Calculated properties

[GGA-PBE] Nb1 P1 (I41md): cell volume per atom = 16.0 A^3/atom